formula, space group, case, theory, result
ScHf2PtGeSi, Cmcm, -, DFT-r2SCAN, volume 18.5 Å³ per atom
Ag2MgSnTe4, I-42m, neutral Te vacancy, r2SCAN+rVV10, change of the net moment by a vacancy 0.00 μB
InTaSe₂, P6̄m2, -, DFT-r2SCAN, net moment 0.00 μB per atom
Li₉La₂Mg₃As₇, P6̄, -, r2SCAN+rVV10, density 3.90 g/cm³; energy above competing phases 41 meV/atom; cohesive energy 3.39 eV/atom
SrRh₂B₂, Fddd, -, DFT-r2SCAN, net moment 0.00 μB per atom
Pd₁₃Be₁₁Zn₂, Cmmm, (010) face, RPBE, adsorption energy of C by RPBE 4.90 eV; adsorption energy of CH3 by RPBE 1.40 eV; adsorption energy of C less that of CH3 by RPBE 3.50 eV
TaVO₄, Cmmm, -, DFT-r2SCAN, bulk modulus 227 GPa
SrMg2N2, P63/mmc, -, DFT-HSE06, energy of formation -0.69 eV per atom
Ni₇RhAs₇Se₈S, P1, -, DFT-r2SCAN, density 7.01 g/cm³; energy above competing phases 29 meV/atom; cohesive energy 3.73 eV/atom; states at Fermi level 0.42 per eV per atom
CuAl₂PN₄, Pnma, (001) face, DFT-r2SCAN, surface energy 2.03 J/m²
KNa₃Pd₄P₈, P1̄, -, DFT-r2SCAN, volume 18.1 Å³ per atom
Hg8Cd7PdO16, P21/c, -, DFT-HSE06, calculated least direct gap 1.56 eV; density 8.64 g/cm³; energy above competing phases 28 meV/atom